DFT results

AlSb, Gd_{Al} defect by DD-RSH-CAM => d_min(Gd–Sb), q = +2 3.03 Å, displacement of Gd from the lattice site in charge state +2 1.25 Å, d_min(Gd–Sb), q = 0 2.92 Å, displacement of Gd from the lattice site in charge state 0 1.79 Å